| Compound | System | Functional | Remark | Result |
|---|---|---|---|---|
| the reaction Ru(C2H5)(CO)* → Ru(C2H5)* + CO* on Ru(10-15) | - | RPBE//rev-vdW-DF2 | - | ETS − EIS, with the adsorbed reactant as initial state 0.13 eV |
| methylated amorphous SiO2 (a model of SiOCH), with 2.8 Si-CH3 and 1.4 OH per nm², carrying the product of O-H* + Ru(PhEt)(Et-chd) → O-Ru(PhEt)(Et-chd·H)* | reaction Ru(PhEt)(Et-chd·H)* + H2 → RuH(PhEt)* + Et-chd·H2, 1.45 nm² surface unit cell, gas-phase pressure of 10 Pa | transition-state theory on r²SCAN+rVV10 | not checked against measurements; a higher saddle may lie on the way; a lower path may exist; an unconfirmed saddle; its electronic state is in doubt; one patch of a glass that a learned potential made; the slab may have a lower form; with estimated vibrations | log10(r_net / s⁻¹) per site at 150 °C, competing reactions neglected -12.5; log10(r_net / s⁻¹) per site at 250 °C, competing reactions neglected -9.5; log10(r_net / s⁻¹) per site at 350 °C, competing reactions neglected -7.5; log10(r_net / s⁻¹) per site at 450 °C, competing reactions neglected -6.1 |
| bare wz-ZnO(101̄0) | reaction Zn(tfac)2* + 2 H* (on O) → Zn vacancy holding 2 H + Zn(tfac)2(g) (tfac = trifluoroacetylacetonate) at a top Zn atom (originally bonded to 3 O), surface unit cell of 1.34 nm² | RPBE//r²SCAN+rVV10 | not checked against measurements; a state may be metastable; crowded by its periodic images | energy required for desorption of the etch product 0.22 eV |
| substitutional Ti at a site 1.2 Å below the Rh(110) surface | - | RPBE on rescaled rev-vdW-DF2 geometries | the same calculation in rev-vdW-DF2 missed its lab check on pure metals | ΔE_sub (Ti from Ti(s), Rh to Rh(s)) -2.56 eV; impurity segregation energy, E(this site) − E(same site type 5.2 Å deep) -0.13 eV |